Computed values

DFT-PBEsol predicts that a (11-20)-oriented hexagonal Co5Cu surface in P-6m2, no. 187 (film thickness 7.4 Å) has a work function of 4.48 eV.

DFT (r2SCAN) predicts that monoclinic ordered Hg0.5Zn0.5Se in Cm, no. 8 has a volume of 25.9 Å³/atom.

PET-MAD-S 1.6 (machine-learned potential) predicts that Cs3RbBr4F4 in Amm2 has a transverse speed of sound in a polycrystal of 1.409 km/s and an elastic Debye temperature of 151.2 K.

AM05 predicts that a film with its surfaces parallel to the (001) planes of NbNi2 (film thickness ~11 Å, plane indexed on the ordered lattice, W replacing the outermost Nb atoms) has a density of states within about 0.2 eV of the Fermi level of 0.824 states/eV per atom.

DFT-PBEsol predicts that a film with its surfaces parallel to the (100) planes of B2Ti2W (film thickness ~9 Å, plane indexed on the ordered lattice, Sc replacing the outermost Ti atoms) has a density of states within about 0.2 eV of the Fermi level of 0.632 states/eV per atom.

MS-PBEl gives indium replacing hafnium (InHf) in monoclinic HfSi2 in C2/c, no. 15 (1/10 substitution) a density of states within about 0.4 eV of the Fermi level of 0.275 states/eV per atom.

DFT-PBEsol predicts that a (110)-oriented tetragonal MgNNi surface in P4/mmm, no. 123 (film thickness 11.0 Å) has a density of states within about 0.2 eV of the Fermi level of 0.588 states/eV per atom and a spin polarisation near the Fermi level of -1.55 %.

PET-OMat-S (machine-learned potential) predicts that sulfur replacing bismuth (SBi) in tetragonal BiFSrZn in P4/nmm, no. 129 (1/8 substitution) has a substitution energy of -1.04 eV.

BEEF-vdW predicts that a (11-20)-oriented hexagonal B4CaV surface in P6/mmm, no. 191 (film thickness 9.1 Å) has a work function of 3.62 eV.

BEEF-vdW predicts that tetragonal ordered Mg0.2Hg0.8Se in I-4m2, no. 119 (remark: doubtful: it includes the strain energy of another functional's geometry) has an energy of formation of -0.30 eV/atom.

optPBE-vdW predicts that a neutral missing manganese atom (VMn) in triclinic Cr2MnSe4 in P-1, no. 2 (simulation box of 28 atoms) (remark: doubtful: the moment doesn't fit the electron count, so bands are partly filled on this k-mesh) has a net spin moment of the cell of 3.36 μB and a largest spin moment on one atom of 3.823 μB.

DFT-PBEsol gives a (010)-oriented monoclinic O4PtRu surface in P21/c, no. 14 (film thickness 4.5 Å) a work function of 6.20 eV.

r²SCAN+SOC predicts that a two-dimensional (2D) nanosheet of monoclinic Cu2Te3Ti in P21/m, no. 11 (1L) has a calculated band gap of 0.00 eV.

DFT (r2SCAN) gives trigonal Nb2S7TeW2 in P3m1, no. 156 (remark: doubtful: it includes the strain energy of another functional's geometry) an energy of formation of -0.93 eV/atom.

DFT-PBEsol gives tetragonal AlNbZn2 in P4/mmm, no. 123 a density of states within about 0.4 eV of the Fermi level of 0.245 states/eV per atom.

DFT (LDA) gives a two-dimensional (2D) nanosheet of orthorhombic BiNO4 in Aem2, no. 39 (1L) an electron affinity of 5.71 eV.

DFT-PBEsol predicts that germanium replacing aluminum (GeAl) in MoSi2-type AlAu2 (1/16 substitution) has a density of states within about 0.4 eV of the Fermi level of 0.248 states/eV per atom.

DFT (r2SCAN) predicts that a (100)-oriented tetragonal CdKNaS4Sn surface in I-4, no. 82 (film thickness 17.4 Å) has a surface energy of 0.35 J/m2.

rev-vdW-DF2 gives a (11-20)-oriented rhombohedral AuNSr2 surface in R-3m, no. 166 (film thickness 5.7 Å) a work function of 2.89 eV.

r²SCAN+D3(BJ)-ATM gives tetragonal GeS4Sc5 in I4/m, no. 87 a density of states within about 0.2 eV of the Fermi level of 0.428 states/eV per atom.

DFT-PBEsol gives the (100) surface of Mg2AgGaSe4 in I-42m (8.9 Å film) an ionization energy of 5.87 eV.

MACE-MPA-0 (machine-learned potential) gives rhombohedral MnNiSTe in R3m, no. 160 (remark: doubtful: it includes the strain energy of another functional's geometry) an energy of formation of -0.36 eV/atom.

CAM-B3LYP gives monoclinic Pb4S3Se2Sn4Te3 in C2/m, no. 12 a calculated band gap of 2.20 eV.

LDA+SOC gives the (101) surface of Fe5Al4Si in P4/mmm (5.5 Å film) a work function of 4.24 eV.

DFT (r2SCAN) gives MgV2O5 in Cmcm a calculated widest gap near the Fermi level of 1.372 eV and a calculated gap between filled and empty levels of 1.280 eV.

PBEsol+D3(BJ) gives a neutral P vacancy (site 3 of 3) in InGa6P7 in R3 (28-atom cell) (remark: doubtful: the moment doesn't fit the electron count, so bands are partly filled on this k-mesh) a net spin moment of the cell of 0.777 μB and a largest spin moment on one atom of 0.051 μB.

r²SCAN+D3(BJ) predicts that a two-dimensional (2D) nanosheet of orthorhombic BiFS in Pnma, no. 62 (3-layer slab) has an ionization energy of 6.26 eV.

DFT (LDA) predicts that rhombohedral Be6NiZn in R-3m, no. 166 has a density of states within about 0.4 eV of the Fermi level of 0.199 states/eV per atom.

AM05 gives a neutral Cl vacancy in CsCaSbCl6 in P312 (27-atom cell) (remark: doubtful) a calculated widest gap near the Fermi level of 1.719 eV.

DFT (r2SCAN) gives aluminum replacing nickel (AlNi) in rhombohedral IrNiO6Sr3 in R-3c, no. 167 (1/4 substitution) a calculated widest gap near the Fermi level of 0.965 eV and a calculated gap between filled and empty levels of 0.000 eV.

optB88-vdW gives carbon replacing oxygen (CO) (site 3 of 4) in tetragonal Ba2Cu3LaO7 in P4mm, no. 99 (1/28 substitution) a density of states within about 0.4 eV of the Fermi level of 0.429 states/eV per atom.

hybrid DFT (HSE06) predicts that a (11-20)-oriented trigonal CdHgMg2Te4 surface in P3m1, no. 156 (film thickness 11.4 Å) has a calculated smallest direct gap of 2.128 eV.